Calculations on a surface Al atom (bonded to 5 O, and to I of the adsorbate; 2.0 Å below the adsorbate-free surface's top heavy atom) beside intact adsorbed HfI4 on amorphous Al2O3 surface at a coverage of 7.2 OH per nm² (coverage 0.90 per nm²) with r2SCAN on r2SCAN+rVV10 geometries (remark: one small patch, and a learned potential made the glass; the surface is metastable, as it has a lower form; a bond of the surface opens) yield a Q_Bader of Al (ground state) of 2.49 e and a net Bader charge of the core-ionized aluminum atom, core-hole charge included of 2.77 e.
Calculations on a Zn-for-Al substitution in aluminum nitride (charge -1, atom: Al with 4 N at 1.84 to 1.91 Å, 3.1 Å from the defect) with DFT-r2SCAN yield a QTAIM atomic charge of Al in the ground state of 2.41 e and a Δq_Bader(Al) relative to the pristine bulk of 0.00 e.
Calculations on Al migration by the interstitial mechanism in VN (P-6m2) with DFT-r2SCAN yield an aluminum Bader net charge in the minimum-energy state of 1.84 e, a magnetic moment of Al in the lowest-energy state of 0.0 Bohr magnetons, a relaxation volume in the lowest-energy state of 15.6 Å^3, a shortest Al-N distance in the lowest-energy state of 1.73 Å and a shortest Al-V distance in the lowest-energy state of 2.22 Å.
Calculations on Al_W substitutional defect in amorphous WN (mean over sites) with DFT-r2SCAN (remark: a learned potential made the glass) yield an atoms-in-molecules (AIM) charge on Al of 2.40 e, a VB(Al) of 4.2 Å^3, a local magnetic moment of Al of 0.0 Bohr magnetons and a separation of the aluminum atom from its closest neighbor of 1.89 Å.
With r2SCAN on r2SCAN+rVV10 geometries, we obtain for a surface Al atom (bonded to 6 Ru and 2 Al, and to F of the adsorbate; 0.1 Å above the adsorbate-free surface's top heavy atom; one of 2 alike) beside reacted XeF2 (split into Xe (on Ru), F (on Al) and F (on Al and Ru)) on bare (110) face of RuAl (coverage 1.00 per nm²) (remark: other products may be lower) a Q_Bader of Al (ground state) of 1.99 e and a net Bader charge of the core-ionized aluminum atom, core-hole charge included of 0.86 e.
Calculations on a surface Al atom (bonded to 6 Al, and to Cl and Mo of the adsorbate; 0.3 Å above the adsorbate-free surface's top heavy atom) beside the adsorbed product of the step MoOCl4 → MoOCl3* + Cl* on bare Al(111) (coverage 0.91 per nm²) with r2SCAN on r2SCAN+rVV10 geometries (remark: the product may have lower forms) yield a Q_Bader of Al (ground state) of 0.73 e and a net Bader charge of the core-ionized aluminum atom, core-hole charge included of -0.51 e.
Calculations on (111) cleavage through a layer of substitutional Al on Rh sites in cubic rhodium (Fm-3m, cubic) (4.0 Al per nm² or 1 per 4 primitive cells of the plane, neutral cell, cut between atomic planes 2.19 Å apart, with Al on the relaxed surface after cleaving) with DFT-r2SCAN yield a partial charge on aluminum from Bader analysis of 1.72 e, a shortest aluminum-rhodium distance of 2.658 Å and an Al height above the topmost host atom of 0.02 Å.
With r2SCAN on r2SCAN+rVV10 geometries, we obtain for an Al atom (bonded to 2 C and Cl, and to O of the surface) of intact adsorbed AlMe2Cl on (OH + H)/Si(100)-(2×1) (one pair per dimer, all OH on one side of the row) (coverage 0.85 per nm²) a Q_Bader of Al (ground state) of 2.34 e, a net Bader charge of the core-ionized aluminum atom, core-hole charge included of 2.47 e and an increase in the adsorbate's Bader electron population with the core hole (an overestimate of the charge transfer) of 0.15.
Calculations on Al migration by the interstitial mechanism in WN (Pm-3m) with DFT-r2SCAN (remark: a structure wasn't relaxed in its final electronic state) yield an aluminum Bader net charge in the minimum-energy state of 2.55 e, a magnetic moment of Al in the lowest-energy state of 0.0 Bohr magnetons, a relaxation volume in the lowest-energy state of 7.5 Å^3 and a shortest Al-N distance in the lowest-energy state of 1.96 Å.
With r2SCAN (VASP), we obtain for Al_Ge at the (0001) I3 (T2) stacking fault in hexagonal germanium (P63/mmc, hexagonal) (charge -1) a Bader charge of Al at the site nearest the fault plane of 1.8 e, a minimum Al–Ge separation for the site nearest the fault plane of 2.446 Å, a distance of the Al atom from its nominal position when occupying the site nearest the fault plane of 0.01 Å, an aluminum Bader net charge away from the fault (bulk-like site) of 1.8 e, a shortest nearest-neighbour distance d(Al–Ge) at a site remote from the fault of 2.449 Å and an Al off-site displacement (far from the fault plane) of 0.00 Å.
Calculations on a surface Al atom (bonded to 6 Ni and 4 Al, and to I of the adsorbate; 0.1 Å above the adsorbate-free surface's top heavy atom; one of 2 alike) beside intact adsorbed TiI4 on bare NiAl(110) (coverage 1.08 per nm²) with r2SCAN on r2SCAN+rVV10 geometries (remark: at best metastable, as a reacted form is lower) yield a Q_Bader of Al (ground state) of 1.63 e and a net Bader charge of the core-ionized aluminum atom, core-hole charge included of 0.03 e.
With DFT-r2SCAN, we obtain for an Al atom (bonded to 3 O at 1.74 to 1.86 Å and 3 Ru at 2.60 to 2.73 Å; 2.1 Å into the amorphous Al2O3 from the electrode's outer plane) in a stack of a-Al2O3 with Ru(0001) top and bottom electrodes (remark: one small model of the interface; the stack has a lower, rebuilt form) a topological (Bader) charge of Al in the ground state of 2.30 e and an increase in electron population on the core-hole atom from states within about 1 eV of the Fermi energy of 0.04.
With r2SCAN on r2SCAN+rVV10 geometries, we obtain for an Al atom (in C4H10AlO4; bonded to O and C, and to 2 O of the surface) of the adsorbed product of the step O-AlMe(OiPr)* + O3 → O-Al(OiPr)(CH2-OOOH)* (earlier: AlMe2(OiPr) monomer binds at O-H and loses Me as CH4) on silanol-terminated SiO2 (α-cristobalite, (101) face) with 4.9 single ≡Si–OH sites per nm² (coverage 0.61 per nm²) (remark: the product may have lower forms) a Q_Bader of Al (ground state) of 2.43 e, a net Bader charge of the core-ionized aluminum atom, core-hole charge included of 2.78 e and an increase in the adsorbate's Bader electron population with the core hole (an overestimate of the charge transfer) of 0.24.
Calculations on Al substituting for Cu at the unstable stacking fault for 1/2[1-10] slip on (110) in cubic copper (Fm-3m, cubic) with DFT-r2SCAN yield a Bader charge of Al at the site nearest the fault plane of 1.71 e, a shortest interatomic distance from Al at the site adjacent to the fault plane (closest site) of 2.349 Å, an aluminum Bader net charge away from the fault (bulk-like site) of 1.76 e, an Al nearest-neighbour distance far from the fault plane of 2.544 Å and a defect relaxation volume away from the fault, in the bulk-like region of 2.5 Å^3.
With r2SCAN on r2SCAN+rVV10 geometries, we obtain for an Al atom (bonded to 3 C, and to Si and Ti of the surface) of intact adsorbed AlEt3 on clean C54-TiSi2(001) slab (coverage 0.64 per nm²) (remark: the thin slab distorts; the surface is metastable, as it has a lower form) a Q_Bader of Al (ground state) of 2.18 e, a net Bader charge of the core-ionized aluminum atom, core-hole charge included of 1.60 e and an increase in the adsorbate's Bader electron population with the core hole (an overestimate of the charge transfer) of 1.10.
With DFT-r2SCAN, we obtain for an Al atom (bonded to 4 O at 1.76 to 1.79 Å; 5.3 Å into the amorphous Al2O3 from the electrode's outer plane) in a stack of a-Al2O3 with W(110) top and bottom electrodes (remark: one small model of the interface; the stack has a lower, rebuilt form) a topological (Bader) charge of Al in the ground state of 2.58 e and an increase in electron population on the core-hole atom from states within about 1 eV of the Fermi energy of 0.01.
With DFT-r2SCAN, we obtain for Al_i migration in tetragonal Ta4N5 (I4/m, tetragonal) a net Bader charge of the Al atom in the transition state of 2.54 e, a μ(Al) at the transition state of 0.0 Bohr magnetons, a saddle-point relaxation volume of 12.5 Å^3 and a shortest Al-N interatomic distance at the saddle point of 1.88 Å.
Calculations on an Al atom (bonded to 3 C) of gaseous triethylaluminium (AlEt3) (isolated molecule) with r2SCAN on r2SCAN+rVV10 geometries yield a Q_Bader of Al (ground state) of 2.22 e and a net Bader charge of the core-ionized aluminum atom, core-hole charge included of 2.20 e.
With DFT-r2SCAN, we obtain for an Al-for-Ti substitution in hexagonal titanium silicon carbide (P63/mmc, hexagonal) (the lowest of the inequivalent sites) a partial charge on aluminum from Bader analysis of 2.30 e, a magnetic moment on the Al atom of 0.0 Bohr magnetons, an Ω_rel of -0.3 Å^3 and a shortest aluminum-carbon distance of 2.04 Å.
With DFT-r2SCAN, we obtain for a single Al interstitial in low-density amorphous SiO2 (charge +1, mean over cells' lowest sites) (remark: the glass is a bond-switching model) an atoms-in-molecules (AIM) charge on Al of 2.60 e and a total spin magnetic moment of 0 Bohr magnetons.
Calculations on an extra Al atom in organosilicate glass (SiCOH) whose bridges are one-quarter CH2 (charge +1, mean over cells) with DFT-r2SCAN (remark: the glass is a bond-switching model; an electronic state is unsure) yield a Bader charge of Al at the migration saddle point of 1.78 e, a saddle-point net spin moment for migration of 0 Bohr magnetons, a d_min(Al–X), X = any atom, migration saddle point of 1.58 Å and a strain energy of the glass at the transition state of migration of 4.13 eV.
Calculations on a Hf-for-In substitution next to an Al-for-Ga substitution in monoclinic IGZO (P2/m, monoclinic) (Ga and Zn ordered in rows, charge +1, on the In site with 6 O at 2.17 to 2.23 Å, atom: Al with 5 O at 1.81 to 2.00 Å, part of the defect) with DFT-r2SCAN yield a QTAIM atomic charge of Al in the ground state of 2.50 e.